{"formula": "AgPd2F6", "sg": "C2/m", "xc": "DFT-r2SCAN", "Pd–F nearest-neighbor distance [Å]": 1.95, "Ag–F nearest-neighbor distance [Å]": 2.13}
{"formula": "C13H12FNO4", "sg": "P-1", "xc": "r2SCAN+rVV10", "H–N nearest-neighbor distance [Å]": 1.02, "C–H nearest-neighbor distance [Å]": 1.08, "C–O nearest-neighbor distance [Å]": 1.22, "C–F nearest-neighbor distance [Å]": 1.35, "nearest-neighbour C–C distance [Å]": 1.38}
{"formula": "Y4O", "sg": "C2/c", "xc": "r2SCAN+rVV10", "Y–O nearest-neighbor distance [Å]": 2.19}
{"formula": "Cs6Au3H2Br", "sg": "C2/m", "xc": "r2SCAN+rVV10", "Cs–H nearest-neighbor distance [Å]": 3.17, "Cs–Au nearest-neighbor distance [Å]": 3.46, "Cs–Br nearest-neighbor distance [Å]": 3.50}
{"formula": "HfZrNiP", "sg": "P21/m", "xc": "DFT-r2SCAN", "Ni–P nearest-neighbor distance [Å]": 2.30, "Hf–Ni nearest-neighbor distance [Å]": 2.64, "Zr–P nearest-neighbor distance [Å]": 2.70}
{"formula": "Sc2CoNi", "sg": "P4/mmm", "xc": "DFT-r2SCAN", "Sc–Co nearest-neighbor distance [Å]": 2.72, "Sc–Ni nearest-neighbor distance [Å]": 2.74}
{"formula": "Tl2PbCu2Br6", "sg": "C2/m", "xc": "r2SCAN+rVV10", "Cu–Br nearest-neighbor distance [Å]": 2.34, "Pb–Br nearest-neighbor distance [Å]": 2.98, "Tl–Br nearest-neighbor distance [Å]": 3.30}
{"formula": "KAg2Zn2Cl7", "sg": "R32", "xc": "r2SCAN+rVV10", "Zn–Cl nearest-neighbor distance [Å]": 2.25, "Ag–Cl nearest-neighbor distance [Å]": 2.49, "K–Cl nearest-neighbor distance [Å]": 3.06}
{"formula": "V3WIr4", "sg": "Pmmm", "xc": "DFT-r2SCAN", "V–Ir nearest-neighbor distance [Å]": 2.67, "W–Ir nearest-neighbor distance [Å]": 2.69}
{"formula": "BaCaReN3", "sg": "P6_3/mmc", "xc": "DFT-r2SCAN", "Re–N nearest-neighbor distance [Å]": 1.79, "Ca–N nearest-neighbor distance [Å]": 2.49, "Ba–N nearest-neighbor distance [Å]": 3.12}
{"formula": "YSc3Pt2", "sg": "Pmc2_1", "xc": "DFT-r2SCAN", "Sc–Pt nearest-neighbor distance [Å]": 2.67, "Y–Pt nearest-neighbor distance [Å]": 2.81}
{"formula": "RbCrP2S7", "sg": "C2", "xc": "DFT-r2SCAN", "P–S nearest-neighbor distance [Å]": 2.01, "Cr–S nearest-neighbor distance [Å]": 2.42, "Rb–S nearest-neighbor distance [Å]": 3.46}